RPBE predicts that S on Ge's site next to interstitial H in diamond-cubic Ge (Fd-3m) (at the measured lattice, charge +1, C3v symmetry, local vibrational mode: the 2nd highest of 3, a bend or wag of H across its bond to Ge, 2-fold degenerate) (remark: the cell may be too small) has a harmonic frequency calculated in the 64-atom host supercell with one k-point of 522 cm^-1. DD-PBE0 on HSE06 geometries gives the Al–Al complex (Al_In–Al_In) in cubic In2O3 (charge +1, spin 1/2, on the In site with 6 O at a mean 2.18 Å and the In site with 6 O at a mean 2.19 Å, about C1 symmetry, nucleus: Al with 5 O at 1.84 to 1.95 Å, part of the defect, 2.85 Å from the atom with the most spin) (remark: the isotropic part lacks core polarization) an isotropic hyperfine parameter a for ²⁷Al of -2.92 MHz and a b(²⁷Al) = (A_∥ − A_iso)/2 of 0.52 MHz. r2SCAN predicts that La diffusion in bulk fcc Rh (remark: this method missed its lab check) has an overall diffusion activation energy (migration plus any defect formation) of 2.70 eV. HSE06 gives Ge on La's site next to Ge on La's site in hexagonal La2O3 (P-3m1) (charge -1, spin 1/2, about C1 symmetry, nucleus: La with 7 O at 2.30 to 2.93 Å, 3.82 Å from the atom with the most spin) (remark: this charge is never the stable one; the isotropic part lacks core polarization) a smallest-magnitude principal value of the ¹³⁹La hyperfine tensor of 29.2 MHz, a principal ¹³⁹La hyperfine coupling of second-largest magnitude of 29.3 MHz and a largest-magnitude principal value of the ¹³⁹La hyperfine tensor of 36.7 MHz.